1. V4Zn2O (space group P4/mmm): r2SCAN shear modulus 63 GPa, Young's modulus E 161 GPa
2. Ca2Ir2Ge (space group C2/c), no spin: r2SCAN shear modulus 42 GPa, Young's modulus E 110 GPa
3. TlSnSbSe3 (space group P-1): r²SCAN+rVV10 shear modulus 14 GPa, Young's modulus E 36 GPa
4. BaZnCl4 (space group I41/a): r²SCAN+rVV10 shear modulus 13 GPa, Young's modulus E 34 GPa
5. GdNiCu2 (space group R-3m): PBE shear modulus 40.4 GPa, Young's modulus E 107 GPa
6. Mg2PdO4 (space group Imma): PBE shear modulus 58 GPa, Young's modulus E 153 GPa
7. BaSrOs2O6 (space group P4/mmm): r2SCAN shear modulus 95 GPa, Young's modulus E 246 GPa
8. KLi2AcBi2 (space group P-3m1): r2SCAN shear modulus 20.3 GPa, Young's modulus E 47 GPa
9. Lu8Te (space group P-62m): r2SCAN shear modulus 39 GPa, Young's modulus E 94 GPa
10. SrPbF6 (strontium hexafluoroplumbate(IV)) (space group R-3): r²SCAN+rVV10 shear modulus 26 GPa, Young's modulus E 68 GPa
11. NaLiBe2As2 (space group P63/mmc): r2SCAN shear modulus 33 GPa, Young's modulus E 81 GPa
12. CoNi2Be5 (space group P4/mmm): r2SCAN shear modulus 131 GPa, Young's modulus E 316 GPa
13. YReOs (space group P3m1): r2SCAN shear modulus 48 GPa, Young's modulus E 135 GPa
14. K14Co8O23 (space group C2/m): r²SCAN+U shear modulus 19 GPa, Young's modulus E 48 GPa
15. MoCrC (space group Pna21): r2SCAN shear modulus 127 GPa, Young's modulus E 321 GPa
16. TlSnSbO6 (space group P42nm): r²SCAN+rVV10 shear modulus 73 GPa, Young's modulus E 195 GPa